Simulation summary

CsCl-type ZnAu, (111) surface plane
functional: r²SCAN
work function: 4.6 eV

ordered V3In0.5Ga0.5 (No. 200), (210) surface plane
functional: r²SCAN
work function: 4.4 eV

Li2La2Ge3 (Cmcm), (112) surface
functional: r²SCAN
work function: 3.4 eV

V8WGe (R-3m), (11-20) surface
functional: r²SCAN
work function: 4.6 eV

Fe5Si3 (P4/mmm), (104) surface
functional: r²SCAN
work function: 4.8 eV

Zr2PbO2 (No. 139), (105) surface plane
functional: r²SCAN
work function: 4.1 eV

Mn2MoB4 (No. 71), (130) surface plane
functional: r²SCAN
work function: 4.0 eV

BaMnSb2 (I4/mmm), (105) surface
functional: r²SCAN
work function: 3.3 eV

W2TaZr2C3 (No. 139), (112) surface plane
functional: r²SCAN
work function: 3.5 eV

BiNb6Sb (No. 69), (351) surface plane
functional: r²SCAN
work function: 3.9 eV

ZnFeP2 (No. 194), (10-13) surface plane
functional: r²SCAN
work function: 4.9 eV

Mn2Cr2Mo (No. 139), (118) surface plane
functional: r2SCAN+rVV10
work function: 4.0 eV

AlGa2Fe5 (No. 139), (116) surface plane
functional: r²SCAN
work function: 4.5 eV

Co6LaCa5N6 (No. 21), (001) surface plane
functional: r²SCAN
work function: 2.4 eV

Ni4ScP2 (No. 65), (041) surface plane, no spin
functional: r²SCAN
work function: 4.3 eV

Al4Fe5Gd (No. 47), (110) surface plane
functional: r²SCAN
work function: 4.0 eV

NiFe2 (No. 62), (013) surface plane
functional: r²SCAN
work function: 4.9 eV

Na2MgPb (Cmcm), (110) surface
functional: r²SCAN
work function: 3.0 eV

Nb5As4 (No. 87), (110) surface plane
functional: GGA-PBEsol
work function: 4.1 eV

AlMnTa (No. 74), (013) surface plane
functional: r²SCAN
work function: 4.2 eV

Co2MnTa (No. 225), (331) surface plane
functional: r²SCAN
work function: 4.5 eV

CaLuCo2C2 (P-4m2), (113) surface
functional: r²SCAN
work function: 3.0 eV

ZnGeSb2 (P21/c), (111) surface
functional: r2SCAN+rVV10
work function: 4.2 eV

MoCo3Zn2S8 (No. 215), (100) surface plane, no spin
functional: r²SCAN
work function: 4.9 eV